| Compound | Space group | Method | Lowest optical phonon at the zone centre (negative if imaginary) [cm⁻¹] |
|---|---|---|---|
| CaLa2Ga3 | P4/mmm | GGA-PBEsol | 57.88 |